Calculated properties

r²SCAN+rVV10 predicts that Y/Mo co-substituted Pca2₁ Hf0.5Zr0.5O2 (Y on 12.5% of cation sites, Mo on 6.25% of cation sites) (fully relaxed Hf13Zr13Y4Mo2O64 supercell, one special quasi-random structure) has an effective coordination number (ECN) of Mo of 5.1, a mean bond length around Mo of 1.900 Å, an effective coordination number (ECN) of O of 3.2 and a mean bond length around O of 2.119 Å.